crystal & case & theory & remark & apparent activation barrier, referenced to the gas-phase reactant [eV] \\
\hline
the reaction Ru(dmpd)2* → Ru(dmpd)* + dmpd* on Ru(0001) precovered with 7.5 O per nm² & 1.59 nm² cell, dmpd: 2,4-dimethylpentadienyl & r²SCAN+rVV10//rev-vdW-DF2 & the same calculation in rev-vdW-DF2 missed its lab check on clean surfaces' barriers; the barrier may be far too high, as the path may not begin at the reactant's lowest pose; any barrier to entering the layer is left out; DFT didn't follow the whole path; the saddle is mainly another motion than the bond's breaking & -0.76 \\